## HgP2 (Cm), Sb substituting for P (site 2 of 2), 1 in 24
HSE06+D3(BJ) results
calculated largest spacing between adjacent energy levels near the Fermi level: 0.641 eV
calculated energy separation between the highest filled and lowest empty states: 0.641 eV